First-principles data

ordered Mg<sub>0.875</sub>Zn<sub>0.125</sub>CoN (No. 115) by r2SCAN meta-GGA -> bulk modulus 115 GPa